* Nb4Fe4BeAl15 [P-4m2]: DFT (r2SCAN) net moment 0.00 μB/atom
* La2Co2S5 [C2/m]: r2SCAN+rVV10 net moment 0.00 μB/atom
* Mn2CrSbS6 [P-3m1]: r2SCAN+rVV10 net moment 0.91 μB/atom
* GaCrMoTe4 [P3m1]: r2SCAN+rVV10 (remark: the magnetic order is undecided) net moment 0.48 μB/atom
* BaCoO2 [I-42d]: DFT (r2SCAN) net moment 0.00 μB/atom
* Ni6Co2Mn6MoO24 [P-3]: hybrid DFT (HSE06) (remark: the magnetic order is undecided) net moment 0.15 μB/atom
* PS3 [C2]: r2SCAN+rVV10 net moment 0.00 μB/atom
* Bi2RuO7 [Ima2]: r2SCAN+rVV10 net moment 0.00 μB/atom